Computed values

La2Ag2O2TeSe in P4mm, Zr on La's site, site 1b at 0.5 0.5 0.6; DD-RSH-CAM; trap level E_t − E_v (+/0) 1.97 eV; trap depth E_c − E_t (+/0) 0.40 eV; trap level E_t − E_v (0/-) 2.35 eV; trap depth E_c − E_t (0/-) 0.02 eV
Ni₃Ta₂S₈ in No. 55, N substitutional on S (N_S), on the 4g position, fractional coordinates 0.01, 0.85, 0; HSE06; trap level E_t − E_v (+/-) 0.41 eV; trap depth E_c − E_t (+/-) 0.68 eV
RbDyO2 in R-3m, interstitial H; HSE06 (remark: 4f levels left out); trap level E_t − E_v (+/-) 3.67 eV; trap depth E_c − E_t (+/-) 1.40 eV
3C-SiC in F-43m, interstitial Pd; r2SCAN with HSE06 band edges (remark: further charges may be stable); trap level E_t − E_v (2+/+) 0.35 eV; trap depth E_c − E_t (2+/+) 1.88 eV; trap level E_t − E_v (+/0) 1.13 eV; trap depth E_c − E_t (+/0) 1.10 eV
AuLaBaSeS₂ in No. 63, N substitutional on Se (N_Se); DD-RSH-CAM; trap level E_t − E_v (0/-) 0.80 eV; trap depth E_c − E_t (0/-) 1.92 eV
Te₂SO₇ in No. 31, Sb substitutional on Te (Sb_Te); r2SCAN+rVV10 with HSE06 band edges (remark: The perfect crystal gains by a distortion that a defect or a carrier set off in another calculation, so it is probably unstable at 0 K, and these numbers are for the undistorted form); trap level E_t − E_v (+/-) 1.76 eV; trap depth E_c − E_t (+/-) 2.69 eV
bixbyite In₂O₃ in No. 206, Si–Zn defect pair (Si_In–Zn_In); r2SCAN (remark: the host may rearrange around Si_In–Zn_In(+2)); trap level E_t − E_v (2+/+) -0.15 eV
defect chalcopyrite Al₂ZnSe₄, Se vacancy (V_Se); r2SCAN with HSE06 band edges; trap level E_t − E_v (2+/0) 1.27 eV; trap depth E_c − E_t (2+/0) 2.03 eV
Ruddlesden-Popper HfSr₂O₄, H interstitial defect (Hᵢ); r2SCAN with HSE06 band edges (remark: The perfect crystal gains by a distortion that a defect or a carrier set off in another calculation, so it is probably unstable at 0 K, and these numbers are for the undistorted form); trap level E_t − E_v (+/-) 3.18 eV; trap depth E_c − E_t (+/-) 2.08 eV
Mg₂SrS₃ in No. 164, N substitutional on S (N_S), 2d site at (1/3, 2/3, 0.8); r2SCAN with HSE06 band edges; trap level E_t − E_v (3+/2+) 0.24 eV; trap depth E_c − E_t (3+/2+) 3.29 eV; trap level E_t − E_v (0/-) 1.04 eV; trap depth E_c − E_t (0/-) 2.50 eV
anticotunnite Li₂O, H interstitial defect (Hᵢ); r2SCAN with HSE06 band edges; trap level E_t − E_v (+/-) 4.11 eV; trap depth E_c − E_t (+/-) 3.38 eV
2H-MoS₂ in No. 194, F–vacancy defect pair (F_S–V_Mo); r2SCAN (remark: F_S–v_Mo(-3) may not be converged; at or just beyond a band edge in HSE06); trap level E_t − E_v (2-/3-) 1.04 eV